MgCdGe2P3As (P1), +4.5% uniaxial strain along [010] | DFT-r2SCAN | maximum first-shell bond length around arsenic: 2.668 angstrom | mean transverse normal strain: -1.510 %
Sc3VO4Br4 (Fmm2), at 3 GPa | HSE06+D3(BJ) | magnetic moment: 0.17 μB/atom
intermetallic ZrCuSn (P6̄m2, hexagonal) | PET-OMat-S (machine-learned potential) | Voigt–Reuss–Hill shear modulus: 58.23 GPa | Hill Young's modulus EH: 147.7 GPa | structural energy difference relative to the P63mc form: 26.96 meV per atom | ν_VRH: 0.268 | isotropic aggregate VP: 4.814 km/s | transverse sound velocity vt of the polycrystalline aggregate: 2.710 km/s
CGe₇ (Pmm2, orthorhombic) | optB88-vdW (remark: doubtful: it includes the strain energy of another functional's geometry) | formation energy: 0.29 eV per atom
gamma-TiAl | DFT-PBEsol | average volume per atom: 15.8 Å3/atom
intermetallic TiV₂Ga₃ (Cmmm, orthorhombic) | r2SCAN+SOC | formation energy: -0.36 eV per atom
TiVGe2Si2 (C2) | DFT (LDA) | electronic DOS in a window of about ±0.2 eV centered on the Fermi energy: 0.378 states/eV per atom
ordered Co₂NiAl₀.₅In₂.₅ (I4/mmm, tetragonal) | vdW-DF-cx | average volume per atom: 14.5 Å3/atom
ordered Cs₀.₅K₀.₅C₄N₃ (Cm, monoclinic) | DFT (LDA) (remark: doubtful: it includes the strain energy of another functional's geometry) | mixing energy relative to KC₄N₃ and CsC₄N₃ in the P1̄ structure: 2.071 meV per atom
B19 TiPt, +2% biaxial strain in the (001) plane, other dimensions held | DFT-PBEsol (remark: without LO-TO splitting) | highest phonon wavenumber at q = 0 (without LO–TO splitting): 229 1/cm
Cu₂SnS₂Se (Cmc2₁, orthorhombic) | DFT-r2SCAN | average volume per atom: 21.0 Å3/atom
ordered Cd₀.₂₅Zn₀.₇₅Te₀.₂₅Se₀.₇₅ (Pm, monoclinic) | rSCAN (remark: doubtful: it includes the strain energy of another functional's geometry) | mixing energy relative to CdZn₃Se₄ and CdZn₃Te₄ in the Pmm2 structure: 16.12 meV per atom